Computed values

Q: What does r2SCAN meta-GGA give for GaAl11 (space group P6/mmm)?
A: The Ga 4s orbital occupancy per atom is 1.3, the barycentre of the filled part of the Ga 4s band referenced to the Fermi energy is -5.04 eV, the Ga 4p orbital occupancy per atom is 1.9, the barycentre of the filled part of the Ga 4p band referenced to the Fermi energy is -4.05 eV, the Al 3p orbital occupancy per atom is 2.0 and the barycentre of the filled part of the Al 3p band referenced to the Fermi energy is -4.49 eV.

Q: What does r2SCAN meta-GGA give for RbPuAs2O8 (space group P-1)?
A: The enthalpy of formation is -1.92 eV per atom.

Task: estimate the r²SCAN+rVV10 result for HfCu2Rb2Se4 (space group C2/m).
Answer: centroid of the occupied Se 4p PDOS (E_VBM = 0) -3.68 eV

Task: estimate the r²SCAN+rVV10 result for SrLaRh (space group P3m1).
Answer: La 5d orbital occupancy per atom 2.1, barycentre of the filled part of the La 5d band referenced to the Fermi energy -1.96 eV, La 4f orbital occupancy per atom 0.2, barycentre of the filled part of the La 4f band referenced to the Fermi energy -2.27 eV, Rh 4d orbital occupancy per atom 8.6 and barycentre of the filled part of the Rh 4d band referenced to the Fermi energy -2.43 eV